Simulation summary

Compound  System  Method  Remark  Result
Ru at the Σ3 symmetric tilt boundary with (112) boundary plane and [1-10] tilt axis in fcc Cu  solute concentration at the boundary of 1 atom/0.63 nm²  RPBE  only its sign in r2SCAN was checked against measurements  Rice-Wang ΔW_sep per solute, most favorable free-surface site on either side of the fracture (< 0 embrittling) 0.05 eV
Cl at the Σ7 (321)[-111] symmetric tilt grain boundary in bcc Mo  one solute atom per 0.93 nm²  DFT (r2SCAN)  only its sign was checked against measurements  Rice-Wang ΔW_sep per solute, most favorable free-surface site on either side of the fracture (< 0 embrittling) -4.46 eV; ΔW_sep (solute at its lowest-energy fracture-surface site) -0.77 J m⁻²